First-principles data

When purpurite (MnPO4) is calculated with r²SCAN+U shifted to the HSE06 gap, the calculated onset above band gap is 0.13 eV, the onset of direct absorption at 10 per μm is 3.34 eV, the direct absorption at 589 nm is 0.00 per μm and the efficiency of an ideal solar cell 0.5 μm thick by direct absorption is 9.0 %.
We ran r²SCAN shifted to the HSE06 gap on orthorhombic perovskite GdRuO3 and found that its calculated onset above band gap is 0.06 eV, its onset of direct absorption at 10 per μm is 1.90 eV, its direct absorption at 589 nm is 49 per μm and its efficiency of an ideal solar cell 0.5 μm thick by direct absorption is 25.9 %.
When K4TlLa3S8 (R-3m) is calculated with r²SCAN+rVV10 shifted to the HSE06 gap, the calculated onset above band gap is 0.10 eV, the onset of direct absorption at 10 per μm is 2.47 eV, the direct absorption at 589 nm is 6.2 per μm and the efficiency of an ideal solar cell 0.5 μm thick by direct absorption is 29.2 %.
When BaV10O17 (C2/c) is calculated with r²SCAN+U shifted to the HSE06 gap, the calculated onset above band gap is 0.08 eV, the onset of direct absorption at 10 per μm is 2.24 eV, the direct absorption at 589 nm is 3.5 per μm and the efficiency of an ideal solar cell 0.5 μm thick by direct absorption is 21.1 %.
When Tl2PbI4 (C2/m) is calculated with r²SCAN shifted to the HSE06 gap + SOC, the calculated onset above band gap is 0.29 eV, the onset of direct absorption at 10 per μm is 2.56 eV, the direct absorption at 589 nm is 1.6 per μm and the efficiency of an ideal solar cell 0.5 μm thick by direct absorption is 22.2 %.
When Na2LiAgSe2 (Ibam) is calculated with r²SCAN shifted to the HSE06 gap, the calculated onset above band gap is 0.13 eV, the onset of direct absorption at 10 per μm is 3.19 eV, the direct absorption at 589 nm is 1.4 per μm and the efficiency of an ideal solar cell 0.5 μm thick by direct absorption is 21.6 %.
We ran r²SCAN shifted to the HSE06 gap on Sr2PdO3 (Immm) and found that its calculated onset above band gap is 1.43 eV, its onset of direct absorption at 10 per μm is 3.56 eV, its direct absorption at 589 nm is 0.00 per μm and its efficiency of an ideal solar cell 0.5 μm thick by direct absorption is 2.1 %.
We ran r²SCAN+rVV10 shifted to the HSE06 gap on Cs8O3Br2 (C2/m) and found that its calculated onset above band gap is 0.51 eV, its onset of direct absorption at 10 per μm is 3.70 eV, its direct absorption at 589 nm is 0.00 per μm and its efficiency of an ideal solar cell 0.5 μm thick by direct absorption is 8.1 %.